According to HSE06 at r2SCAN's lattice, a C–Cl defect pair (C_O–Cl_O) in monoclinic zirconia (P21/c, monoclinic) (charge +3, at a 3-fold site of O, C1 symmetry) has a d_min(C–O) at the defect of 1.431 Å. At the harmonic transition-state theory on r2SCAN+rVV10//rev-vdW-DF2 level, the fragmentation of surface-bound Mo(NH3)(CO) into surface-bound Mo(CO) and NH3 on the (001) face of beta-Mo2N terminated by molybdenum and nitrogen (remark: the same calculation in rev-vdW-DF2 missed its lab check on barriers) shows a base-10 logarithm of the forward reaction rate constant in s⁻¹ at 200 °C of 0.9, a base-10 logarithm of the forward reaction rate constant in s⁻¹ at 300 °C of 3.0 and a base-10 logarithm of the forward reaction rate constant in s⁻¹ at 400 °C of 4.5. According to DFT (r2SCAN), O-vacancy defect near the interface of an amorphous HfO2 film on amorphous InGaZnO4 (0.9 Å into the amorphous InGaZnO4 from interface 2, at a site bonded to 2 Ga + 1 Hf) (remark: one site in one model; one charge is only metastable; a nearby site is lower; a lower state of another sort isn't counted; a lower structure may be missing; the same calculation in HSE06 missed its lab check) has a (+2/0) charge transition level above the VBM of amorphous InGaZnO4 of 2.66 eV. At the harmonic transition-state theory on optB88-vdW//rev-vdW-DF2 level, the reaction Co(CH2CHCH2)* → Co* + CH2CHCH2* on Co/Si-terminated CoSi(100) precovered with 15.4 Si per nm² (1.17 nm² cell) (remark: the same calculation in rev-vdW-DF2 missed its lab check on clean surfaces' barriers; the surface itself rearranges; the layer rearranges into a higher form than its reference, and a lower one may exist) shows a base-10 logarithm of the forward reaction rate constant in s⁻¹ at 200 °C of 3.2, a base-10 logarithm of the forward reaction rate constant in s⁻¹ at 300 °C of 4.9, a base-10 logarithm of the forward reaction rate constant in s⁻¹ at 400 °C of 6.2 and a log10 of the reverse rate constant in s⁻¹ at 300 °C, per site at unit coverages of -4.8. At the rev-vdW-DF2 level, cleavage of hydrogen from surface-bound CH3NC(CH2)NCH3, with CH3NC(CH2)NCH2 and H both staying adsorbed, on NiSi2(111) terminated by silicon (remark: this method missed its lab check; the barrier may be too low, as DFT didn't follow the whole path) shows a transition-state energy relative to the adsorbed reactant of 1.15 eV. At the scalar-relativistic PBE0 level, a pair of neutral Cr and Co atoms in vacuum (lowest electronic state found, relative to the separate atoms) (remark: not checked against measurements) shows an interaction energy ΔE_int at 1.8 Å of 0.890 eV and an interaction energy ΔE_int at 2 Å of -0.253 eV. According to LAK, PbTa3S6 (P63/mcm, hexagonal) (r2SCAN structure) has an areal ballistic conductance for transport normal to the (0001) plane of 0.0585 ×10¹⁵ S/m², an areal ballistic conductance for transport normal to the (10-10) plane of 0.241 ×10¹⁵ S/m², an areal ballistic conductance for transport normal to the (11-20) plane of 0.243 ×10¹⁵ S/m² and an areal ballistic conductance for transport normal to the (10-11) plane of 0.229 ×10¹⁵ S/m². According to hybrid DFT (HSE06), substitutional N on the O site (N_O) in rutile tin dioxide (charge +3, spin 1, about C1 symmetry, nucleus: O with 3 Sn at 2.05 to 2.09 Å, 2.55 Å from the atom with the most spin) (remark: this charge is never the stable one) has a spin-up minus spin-down p occupation in the atom's PAW sphere of 0.044 electrons. At the DFT (r2SCAN) level, an extra Al atom in phosphosilicate glass with one P to eight Si (mean over cells' lowest sites) (remark: not checked against measurements; the glass is a bond-switching model; charge or spin leaves the guest in some cells) shows an ε(+1/0) − Ev of 3.18 eV. According to PBE0-D3(BJ)//ωB97X-D3(BJ), the gas-phase oxidative addition Pt(CH3)2(cod) + Si2H6 → Pt(SiH3)2(CH3)2(cod) (cod: 1,5-cyclooctadiene) (remark: the same calculation in ωB97M-V missed its lab check on activation energies) has a Δ‡H at 298 K (singlet PES, referenced to separated reactants) of 66.2 kJ/mol. According to ωB97M-V//ωB97X-D3(BJ), the gas-phase reaction HCl + Si(NH2)(OSiH3)3 → NH3 + SiCl(OSiH3)3 (second reactant: a molecular model of an amino group on oxide; surface modeled: silicon oxynitride) (remark: not checked against measurements) has a Δ‡H at 298 K (singlet PES, referenced to separated reactants) of 1.5 kJ/mol. According to RPBE//r2SCAN+rVV10, HCOOH adsorbed on bare W(110) (1.13 nm² cell) (remark: not checked against measurements) has an energy change on adsorption of the intact molecule (negative if bound) of -0.75 eV. At the r2SCAN+rVV10//rev-vdW-DF2 level, solid Hf(C5Me5)(CH6B)3 (CH6B has SMILES [BH3-]C) (molecular crystal, space group P43, 4 formula units per primitive cell, hypothetical packing copied from the Zr analogue) (remark: the same calculation in rev-vdW-DF2 missed its lab check on differences between like compounds) shows a vibrationless sublimation energy Δ_subE at 0 K of 113.4 kJ/mol and an estimated sublimation enthalpy ΔH_sub at 298 K (static ΔE_sub − 2RT) of 108.4 kJ/mol. At the DFT (r2SCAN) level, an unsupported (110) film with a thickness of 2.32 nm, made of Ir (iridium) (Fm-3m, cubic) (17 atomic layers, 300 K, current along [001]) (remark: not checked against measurements) shows a width-normalized ballistic conductance of 38.5 G₀/nm, a ballistic conductance normalised to cross-sectional area of 1.29 ×10¹⁵ S/m², a bulk-normalized ballistic conductance per area of 0.637 and a conductivity relative to bulk at the same constant relaxation time of 0.373. At the DFT (r2SCAN) level, substitutional Zn on the Si site (Zn_Si) in 4H-silicon carbide (P63mc, hexagonal) (in its lowest form at each charge) (remark: not checked against measurements) shows a defect relaxation volume in charge state -1 at EF = E_VBM of 5.0 Å^3, a defect relaxation volume in charge state -1 at EF = E_CBM of 4.6 Å^3, a dΔE_f/dε for (001) in-plane biaxial strain (positive in tension), q = -1, εF = 0 at the VBM of -67 meV/%, a strain derivative of the defect formation energy for uniaxial stress along [100] (tensile strain positive), charge state -1, EF at the VBM, minimum over defect orientations of -67 meV/% and a formation energy change per unit tensile strain under [100] uniaxial stress, highest value over orientations, q = -1, EF at the valence band maximum of -7 meV/%. At the DFT (r2SCAN) level, a Ga atom (with a share of the trapped electrons; neighbours O at 1.84, 1.91 and 1.97 Å; nearest metal In at 2.55 Å; 2.6 Å from the defect) at an O vacancy holding one H (charge -1; as H on metal; the missing O was bonded to 1 In, 1 Ga and 1 Zn; nearest metals In at 2.0 Å, Zn at 2.1 Å, Ga at 2.6 Å, Ga at 3.2 Å and Zn at 3.5 Å) in amorphous In-Ga-Zn oxide (In:Ga:Zn = 1:2:1) (remark: not checked against measurements; a learned potential made the glass; metals trap two of the electrons, and in HSE06 such forms are almost never as stable as charge +1; includes a lasting rearrangement of the glass; without the cell's charged background, about 0.2 eV higher per unit of positive charge; with the core hole its sign may differ) shows an initial-state chemical shift of the Ga 1s binding energy from its mean in the defect-free film of 0.03 eV and a Ga 1s binding energy shift in the initial-state approximation, relative to the same atom without the defect of 0.46 eV.